SnGe2Si5 (space group Amm2, no. 38) by r²SCAN → GH 57.08 GPa, aggregate Young's modulus Y (VRH) 138.6 GPa, E_mix (ref. Ge3Si5 and Sn3Si5, both Amm2) 12.96 meV per atom, VRH Poisson's ratio 0.214, empirically predicted hardness HV 8.619 GPa, polycrystalline longitudinal elastic wave velocity vl 6.471 km s⁻¹
Ga4AlSb5 (space group Imm2, no. 44) by MACE-MPA-0 (machine-learned potential) → GH 25.53 GPa, aggregate Young's modulus Y (VRH) 65.46 GPa
HfTa2C3 (space group Immm, no. 71) by MACE-MPA-0 (machine-learned potential) → GH 231.2 GPa, aggregate Young's modulus Y (VRH) 568.7 GPa
Si8C7Ge (space group Pm, no. 6) by PET-MAD-S 1.6 (machine-learned potential) → GH 152.0 GPa, aggregate Young's modulus Y (VRH) 360.6 GPa
ScGaO3 (space group R32) by GGA-PBEsol → GH 83.96 GPa, aggregate Young's modulus Y (VRH) 221.1 GPa, C11 338.5 GPa, C12 162.0 GPa, C13 131.8 GPa, C33 289.2 GPa
Ni3Cu3Sn2 (space group P-6m2, no. 187) by MACE-MPA-0 (machine-learned potential) → GH 49.57 GPa, aggregate Young's modulus Y (VRH) 131.8 GPa, C11 185.7 GPa, C12 93.54 GPa, C13 96.06 GPa, C33 224.5 GPa
CoNiAl2 (space group P4/mmm, no. 123) by r²SCAN (remark: doubtful) → GH 108.5 GPa, aggregate Young's modulus Y (VRH) 269.5 GPa, VRH Poisson's ratio 0.242, polycrystalline longitudinal elastic wave velocity vl 7.225 km s⁻¹, transverse acoustic velocity vT in polycrystalline form 4.213 km s⁻¹, θD from elastic constants 613.6 K
YSc4AlN6 (space group C2/m, no. 12) by PET-MAD-S 1.6 (machine-learned potential) → GH 143.7 GPa, aggregate Young's modulus Y (VRH) 344.0 GPa, frequency of the highest optical mode at Γ in the computed cell 704.5 cm-1, E_mix (ref. YSc5N6 and YAl5N6, both C2/m) 52.61 meV per atom, VRH Poisson's ratio 0.197, polycrystalline longitudinal elastic wave velocity vl 9.099 km s⁻¹
Al3Cu (space group Pm-3m) by PET-OMat-S (machine-learned potential) → GH 26.86 GPa, aggregate Young's modulus Y (VRH) 74.28 GPa, mixing energy relative to Al and Cu in the Fm-3m structure -26.99 meV per atom, VRH Poisson's ratio 0.383, polycrystalline longitudinal elastic wave velocity vl 5.956 km s⁻¹, transverse acoustic velocity vT in polycrystalline form 2.595 km s⁻¹
Zn2SeTe (space group P3m1, no. 156) by PET-OMAD-S (machine-learned potential) → GH 24.81 GPa, aggregate Young's modulus Y (VRH) 64.66 GPa, C11 90.32 GPa, C12 41.38 GPa, C13 30.62 GPa, C33 107.0 GPa
ZrSn2GeO8 (space group Pm) by SevenNet-l3i5 (machine-learned potential) → GH 87.99 GPa, aggregate Young's modulus Y (VRH) 227.9 GPa, frequency of the highest optical mode at Γ in the computed cell 735.5 cm-1, E_mix (ref. Sn3GeO8 and Zr3GeO8, both P2/m) 0.474 meV per atom
InGa2Al2Sb5 (space group R3m, no. 160) by MACE-MPA-0 (machine-learned potential) → GH 23.06 GPa, aggregate Young's modulus Y (VRH) 59.59 GPa, C11 84.01 GPa, C12 31.61 GPa, C13 26.82 GPa, C33 91.64 GPa